Simulation summary

SiF2CH3 adsorbed on Si/Ti-terminated Ti5Si3(0001) / rev-vdW-DF2 (remark: the program warned about an electronic state) / net Bader charge on the adsorbate -0.74 e / work function change on adsorption (one adsorbate per 1.44 nm²) -0.14 eV / highest harmonic wavenumber of the adsorbate 3031 cm-1
amorphous In-Ga-Zn oxide (In:Ga:Zn = 5:1:6), In atom (bonded to 5 O; 3.17 Å from the defect) at an O vacancy holding two H (charge +2; as one H on metal and a hydroxyl; the missing O was bonded to 1 In and 2 Zn; nearest metals Zn at 1.9 Å, Zn at 2.0 Å, In at 2.2 Å, Zn at 2.7 Å and Zn at 3.1 Å) / r2SCAN (remark: such values missed their lab check, which had only other elements; a learned potential made the glass; the sign means little, as η is near 1) / quadrupole coupling C_Q of ¹¹⁵In 249 MHz / field-gradient asymmetry η 0.91
hexagonal La₂O₃ in P-3m1, #164, Ge–Ge defect pair (Ge_La–Ge_La), charge 0, atom: Ge with 3 O at 1.91 to 2.07 Å, part of the defect / r2SCAN ΔSCF (remark: such values missed their lab check) / core-level Ge 2p binding-energy shift (relative to Ge on La's site at charge +1) -1.27 eV / initial-state part of the Ge 2p shift (relative to Ge on La's site at charge +1) -1.01 eV / final-state (screening) part of the Ge 2p shift (relative to Ge on La's site at charge +1) -0.26 eV
MFM capacitor at V = 0 (film: Pca21 HfO₂ (001), both electrodes: W (110)), 8 cation planes thick, bcc W strained to fit the film, abrupt single-domain model, polarization counted from cubic fluorite, with 1/2 N added for each outermost cation at its top interface, polarized away from the top interface / PBEsol on r2SCAN+rVV10 geometries (remark: not checked against measurements; includes any change in the interface's reconstruction) / energy change from the stoichiometric interface (relative to N2 at 0 K, uncorrected) -2.15 eV per N added
amorphous indium gallium zinc oxide (In:Ga:Zn = 2:1:2 in atomic ratio) with interstitial oxygen, at a site where it rests at charge 0 as a peroxide ion, with O bonded to Ga at 1.93 Å, In at 2.32 Å, In at 2.50 Å, and O bonded to Ga at 1.99 Å, Zn at 2.05 Å / r2SCAN (remark: a learned potential made the glass; not checked against measurements, and a related check on crystals missed; a single hole may be bound too weakly; one site in one model; includes a lasting rearrangement of the glass) / effective correlation energy U -0.15 eV
a single Hf adatom on Ru(10-10) / PBEsol / distance to the nearest Ru atom (at its lowest site) 2.56 Å / height above the clean surface's outermost atom (at its lowest site) 1.49 Å / Bader charge (at its lowest site) 1.15 e / magnitude of its Hirshfeld spin moment (at its lowest site) 0.00 μB
pyridine adsorbed on fluorinated anatase TiO2(001), with 4.7 terminal F per nm², coverage 0.78 per nm², intact / RPBE-D3//r2SCAN+rVV10 (remark: not checked against measurements; the real surface's reconstruction is left out) / adsorption energy (negative if bound) -1.07 eV
monoclinic ZrO₂ in P2₁/c, #14, Ga–Nb defect pair (Ga_Zr–Nb_Zr), charge-state-specific ground-state geometry / r2SCAN (remark: the pair may not be bound; its two charges lie on unlike sites or axes; not checked against measurements) / transition level above valence band (-1/-2) 3.90 eV / pressure coefficient of the transition level's height above the valence band (-1/-2) 21 meV/GPa / pressure coefficient of the transition level's depth below the conduction band (-1/-2) -21 meV/GPa
homogeneous gas reaction HfCl₄ + GeH₃ → HfCl₃ + GeH₃Cl (abstraction route) / ωB97M-V//ωB97X-D3(BJ) / Eckart tunneling factor at the highest transition state (100 °C) 1 / Eckart tunneling factor at the highest transition state (200 °C) 1 / Eckart tunneling factor at the highest transition state (300 °C) 1 / Eckart tunneling factor at the highest transition state (400 °C) 1
second transition state in the aqueous cleavage of the Si-N bond of Si(OPO(OH)2)(OH)2-NHSiH3 (a cluster model of nitride in phosphoric acid) by H3PO4 with H3O⁺, 3 further explicit waters, etchant at 1 mol/L, its parts already together, associative path; at this point: Si-N breaks / B3LYP-D4/C-PCM / Si-N distance (bond to the leaving group) 2.641 Å / magnitude of the imaginary frequency 100 cm-1
Ge(100)-(2×1):H with one H per dimer atom, etch step (*Ge)2Ge(OH)2 + HF(g) → (*Ge)GeF(OH)2 + *GeH (HF breaking the Ge-Ge back bond; once the site has reacted with 1 H2O), 1.28 nm² supercell / r2SCAN+rVV10 / Ge-F distance at the transition state (a bond that the reaction forms) 2.06 Å / Ge-H distance at the transition state (a bond that the reaction forms) 1.77 Å / F-H distance at the transition state (a bond that the reaction breaks) 1.23 Å / Ge-Ge distance at the transition state (a bond that the reaction breaks) 3.07 Å / lower bound on the transition state's imaginary frequency 876 cm-1
gas-phase ligand exchange MoO2(acac)2 + SiH2I2 → MoO2(acac)I + SiH2IOC(CH3)(CHC(CH3)(O)), acac: acetylacetonate / ωB97M-V//ωB97X-D3(BJ) (remark: not checked against measurements) / reaction enthalpy at 298 K 18.3 kJ/mol / Gibbs energy of reaction at 100 °C and 1 bar 9.4 kJ/mol / Gibbs energy of reaction at 200 °C and 1 bar 7.2 kJ/mol / Gibbs energy of reaction at 300 °C and 1 bar 5.0 kJ/mol / Gibbs energy of reaction at 400 °C and 1 bar 2.8 kJ/mol
TaC in Fm-3m, #225, Arᵢ migration, in its stable configuration Ar displaces C and occupies its site, at the highest-energy transition state for 3D diffusion, Ar coordinated by 4 C and 4 Ta / r2SCAN / vibrational energy ħω of Ar in the fixed host (lower of two modes across the path) 53 meV / vibrational energy ħω of Ar in the fixed host (higher of two modes across the path) 53 meV
Nb-N cleavage by aqueous OH⁻ etchant on surface-oxidized Nb nitride (surface cluster model NbO(OH)₂-NHNbO(OH)₂), hydrolytic pathway, 1 M etchant, 3 added explicit waters / PBE0-D3(BJ)/SMD//B3LYP-D4 (remark: this method missed its lab check; the metal has fewer neighbors than in many solids, so may react far more easily than its film; the metal may hold too few waters; ωB97M-V's barriers on metals are below measured ones; forms with a further bridge, which can be much lower, were left out) / Gibbs energy barrier at 25 °C (largest rise from the reactants or any minimum reached first) 30.6 kJ/mol / log10 of the Eyring rate per bond in s⁻¹ (25 °C, 1 mol/L of etchant) 7.4
reaction Al(CH₃)₃Br* → Al(CH₃)₃* + Br* on Al-terminated D023-ZrAl₃(110) / optB88-vdW//rev-vdW-DF2 (remark: the same calculation in rev-vdW-DF2 missed its lab check; only an estimate, as no saddle converged) / activation barrier from the adsorbed reactant 0.09 eV
4H-SiC(0001) surface whose top silicon atoms each carry one chemisorbed OH, F atom (in F5W; bonded to W; accepting an H bond from O; one of 4 alike) of the adsorbed product of the step O-H* + WF6 → O-WF5* + HF, adsorption density 1.02 nm⁻² / PBEsol ΔSCF on r2SCAN+rVV10 geometries (remark: its lab check passed, but had no case like this; an idealized termination; the product may have lower forms; less sure, as electrons probably drifted into a level that the hole pulls down) / core-level F 1s binding energy (from the vacuum level of the adsorbate-free surface, calibrated to one measured line) 690.81 eV